First-principles data

crystal, system, theory, ²⁵Mg NQCC [MHz], spin density integrated over the atom's Voronoi cell [electrons]
MgO (magnesia), "S on the O site (SO), charge +1, spin 1/2, about D2h symmetry, nucleus: Mg with 5 O at 1.95 to 2.14 Å and 1 S at 2.31 Å, 2.31 Å from the atom with the most spin, mean of 2 alike", r2SCAN on HSE06 geometries, -8.47, -0.004